Computed values

HSE06-D3//r2SCAN+rVV10 run on OH adsorbed on bare GaSb(110), coverage 0.63 per nm², intact (remark: the same calculation in r2SCAN+rVV10 missed its lab check) finished: binding energy to the surface (negative if bound) = -2.69 eV